First-principles data

| Compound | Method | ⁴T_2 absorption [eV] | Stokes shift of the ⁴T_2 state [eV] | Luminescence photon energy ħω_em [eV] |
|---|---|---|---|---|
| Rb2SiF6:Mn⁴⁺ at 1 GPa | Our DFT code and PySCF (periodic CASCI) | 2.497 | 0.425 | 1.816 |
| K2SiF6:Mn4+ (P = 6 GPa) | Our DFT code and PySCF (periodic CASCI) | 2.570 | 0.407 | 1.813 |
| Rb2LiScF6:Cr³⁺ at 2.3 GPa | VASP and PySCF (embedded CASSCF) | 1.774 | 0.336 | 1.438 |